Calculated properties

According to rev-vdW-DF2, the reaction AlH(acac)* → Al(acac)* + H* on Al/Cu-terminated θ-CuAl2(101) (acac: acetylacetonate) has a r(Al···H) of the scissile bond in the transition structure of 2.58 Å, a ν_imag of the transition state (magnitude, slab frozen) of 121 cm-1, a net Bader charge on the adsorbate in the activated complex of 0.22 e and a ZPE difference between transition state and initial state of -0.02 eV.